Simulation summary

| crystal | method | remark | ideal work of separation [J/m2] |
|---|---|---|---|
| F-43m ZnTe(100) with a P21/m MoTe2(001) overlayer, fit 2 | r²SCAN+rVV10 | this method failed a lab check: work of separation | 0.283 |